alpha-quartz silicon dioxide, complex of oxygen-site fluorine and silicon-site zirconium, charge 0, spin 1/2, about C1 symmetry, nucleus: O with 2 Si at 1.62 Å, 3.32 Å from the atom with the most spin by PBEsol on HSE06 geometries (remark: this charge is never the stable one) → isotropic ¹⁷O hyperfine constant A_iso -11.9 MHz, axial component of the ¹⁷O hyperfine tensor, (A∥ − A_iso)/2 -0.91 MHz, eQV_zz/h at the ¹⁷O nucleus -5.03 MHz, local spin population from Voronoi analysis 0.026 electrons
the reaction Al(acac)(CH3)2* → Al(CH3)2* + acac* on Al/Cu-terminated η2-CuAl(001) (axes b < c < a), acac: acetylacetonate by harmonic transition-state theory on rev-vdW-DF2 (remark: this method missed its lab check on barriers; only an estimate, as no saddle converged) → log10 k_f(200 °C) in s⁻¹ 0.2, log10 k_f(300 °C) in s⁻¹ 2.7, log10 k_f(400 °C) in s⁻¹ 4.5, common logarithm of the rate constant of the back reaction in s⁻¹ per site, at 300 °C and unit coverages 8.6, log10 γ at 300 °C, γ = reaction probability per gas-surface collision 0.0